DFT results

crystal  symmetry  system  experimental value  functional  remark  bulk modulus K [GPa]
MgSbS₂I  C2/m  -  -  PET-OMAD-S (machine-learned potential)  -  38
NaYO₂ (sodium yttrium oxide)  P6₃/mmc  under 10 GPa  -  DFT-PBEsol  -  131
FeIr₃  Pm3̄m  -  -  DFT-PBEsol  not the ground state; doubtful  369
EuZn  Pnma  -  -  PET-OMat-S (machine-learned potential)  -  28
C₂H₈CdI₂N₄Te₂  P2₁/c  -  -  SevenNet-l3i5+D3(BJ) (machine-learned potential)  -  11
Ta₂TiMo₅  I4/mmm  -  -  PET-MAD-S 1.6 (machine-learned potential)  -  176
MgAu2SiS2Se2  C2  -  -  DFT-PBEsol  -  30
Be₂CuInTe₄  I4̄2m  -  -  DFT (r2SCAN)  -  54
Zr₄GeCdC₂  P6̄m2  -  -  PET-MAD-S 1.6 (machine-learned potential)  -  118
SrZn2F6  C2/m  -  -  SevenNet-0 (machine-learned potential)  -  58
Bi₂TaAsO₈  P2/c  -  -  SevenNet-l3i5+D3(BJ) (machine-learned potential)  -  119
CaSnSeO₆  P312  -  -  SevenNet-l3i5 (machine-learned potential)  -  99
RuPt6Ni  P4/mmm  on the lattice of RuIr6Ni  -  DFT (r2SCAN)  -  327
MoRuIrO₆  P3̄m1  P3̄m1 atomic arrangement with 33% mixed pairs  -  MACE-MPA-0 (machine-learned potential)  not the ground state  306
Cs₂CuRhF₆  Fm3̄m  -  -  DFT-PBEsol  -  68
Al₄GaP₅  I4̄  fixed Al₄GaAs₅ cell  -  DFT-PBEsol  -  51
La₄Ge₂SSe  Cmmm  -  -  DFT-PBEsol  -  69
rock salt lanthanum monosulfide  -  fixed ThS cell  unstrained LaS (fcc, Fm-3m): bulk modulus 83 GPa  DFT (r2SCAN)  -  121
Ta5Co4Mo  P4/mmm  -  -  PET-OMat-S (machine-learned potential)  -  202
NiCo6In  P4/mmm  -  -  DFT-PBEsol  -  198
Ir₃Ni₂Cu  P4mm  -  -  PET-OMat-S (machine-learned potential)  -  231
HfS2  Pca21  -  HfS2 (P-3m1): bulk modulus 31.9 GPa  DFT-PBEsol  -  101
Hf₄ZnIn₃  I4/mmm  -  -  PET-OMat-S (machine-learned potential)  -  99
Fe₄PtNi₅  C2/m  -  -  SevenNet-0 (machine-learned potential)  -  152